Calculated properties

PET-OMat-S (machine-learned potential) run on Mo3W4N7 [P-6m2, hexagonal], P-6m2 order with 14% unlike pairs finished: energy relative to the P-6m2 order with 21% unlike pairs = -0.220 meV/atom